CaSr4B3N6 (Im-3m, #229) by DFT (r2SCAN) -> volume-specific absorption cross-section σ_abs/V of a small sphere in H₂O (400–700 nm) 2.7 μm²/μm³, volume-specific absorption cross-section σ_abs/V of a small sphere in H₂O (700–1350 nm) 17 μm²/μm³